Simulation summary

compound; space group; system; theory; remark; result; measured
MgCdSnS₃; P3m1, #156; under biaxial strain of +1% in the (112̄0) plane, other dimensions fixed; HSE06; -; lowest zone-center optical phonon frequency (negative if imaginary) 47.09 cm^-1; -
GaAl₃N₄; R3m, #160; -; PBEsol; -; "lowest zone-center optical phonon frequency (negative if imaginary) 124.8 cm^-1; κl,avg (300 K) 123.5 W/m·K; lattice contribution to the thermal conductivity normal to the c axis at room temperature 156.6 W/m·K; Tr(κL)/3 at room temperature with zero isotopic mass variance 128.8 W/m·K"; -
CdSn2I6; C2/m; -; rVV10; -; lowest zone-center optical phonon frequency (negative if imaginary) 18.76 cm^-1; -
PtLiZn; I4mm, #107; -; PET-OMat-S (machine-learned potential); -; lowest zone-center optical phonon frequency (negative if imaginary) 153.6 cm^-1; -
Ag2SnF6; P-31m; -; PBEsol; -; lowest zone-center optical phonon frequency (negative if imaginary) 28.06 cm^-1; -
Ni₂Co₃Pd; P6̄m2, #187; -1% isotropic strain within the (112̄0) plane; r²SCAN; -; lowest zone-center optical phonon frequency (negative if imaginary) 65.92 cm^-1; -
Cs₂RbTlCl₄; I4/mmm, #139; uniaxially strained by +2% along [001], zero transverse strain; PBEsol; -; lowest zone-center optical phonon frequency (negative if imaginary) -50.59 cm^-1; -
L12 TiPt3; Pm-3m; -; PBEsol; -; lowest zone-center optical phonon frequency (negative if imaginary) 105.2 cm^-1; -
ScAuO; P4/nmm, #129; -; SevenNet-l3i5+D3(BJ) (machine-learned potential); doubtful: it relaxed to a cell whose proportions differ from the given one's by over 8%; lowest zone-center optical phonon frequency (negative if imaginary) 50.24 cm^-1; -
CoPt₂NiSi₂; R3m, #160; -; PBEsol; -; lowest zone-center optical phonon frequency (negative if imaginary) 106.9 cm^-1; -
rhombohedral Bi₂Te₃; R3̄m, #166; -; r2SCAN+D3(BJ); -; "lowest zone-center optical phonon frequency (negative if imaginary) 38.56 cm^-1; κl,avg (300 K) 1.654 W/m·K; lattice contribution to the thermal conductivity normal to the c axis at room temperature 2.176 W/m·K; Tr(κL)/3 at room temperature with zero isotopic mass variance 1.663 W/m·K"; thermal conductivity = 3 W/(m K), thermal conductivity = 1.45 W/(m K) (single crystal, in the basal plane)
Cu3Pt; R-3m; -; PBEsol; -; lowest zone-center optical phonon frequency (negative if imaginary) -45.02 cm^-1; -
Tl₃NbS₄; I4̄3m, #217; -; PBEsol; -; "lowest zone-center optical phonon frequency (negative if imaginary) 28.26 cm^-1; direction-averaged optical dielectric constant 7.665; n∞ (orientational average) 2.769; optical anisotropy Δn (ne − no) 0.000"; -
Bi₄P₂S₃; P3̄m1, #164; lattice parameters set to Bi₄As₂S₃ values; r2SCAN+D3(BJ); -; lowest zone-center optical phonon frequency (negative if imaginary) -37.34 cm^-1; -
VB₂; P6₃/mmc, #194; -; r²SCAN; -; lowest zone-center optical phonon frequency (negative if imaginary) 153.8 cm^-1; -
HfPt2; I4/mmm; -; HSEsol; -; lowest zone-center optical phonon frequency (negative if imaginary) 93.74 cm^-1; -
Ta₃Nb₅Au₂; Amm2, #38; at 2 gigapascals; PBEsol; -; lowest zone-center optical phonon frequency (negative if imaginary) 38.35 cm^-1; -
In₃Al₄P₄As₃; R3m, #160; at 1 gigapascals; PET-OMat-S (machine-learned potential); -; lowest zone-center optical phonon frequency (negative if imaginary) 32.34 cm^-1; -
Rb₂SeSO₅; P1, #1; -; HSE06; -; lowest zone-center optical phonon frequency (negative if imaginary) 47.86 cm^-1; -
Ti₅In; P6̄2m, #189; +1% isotropic strain within the (0001) plane; HSE06; -; lowest zone-center optical phonon frequency (negative if imaginary) 110.1 cm^-1; -
BiAsSe; C2/m; at 1 GPa; rVV10; -; lowest zone-center optical phonon frequency (negative if imaginary) -41.99 cm^-1; -
HfNbIn; I4mm; -; PBEsol; -; lowest zone-center optical phonon frequency (negative if imaginary) 139.9 cm^-1; -
SrAuIn₂Ge; I4mm, #107; uniaxial [110] strain of +1%; r²SCAN; -; lowest zone-center optical phonon frequency (negative if imaginary) 51.21 cm^-1; -
Ga4As2PSb; I-4; -; PET-OMAD-S+D3(BJ) (machine-learned potential); -; lowest zone-center optical phonon frequency (negative if imaginary) 71.48 cm^-1; -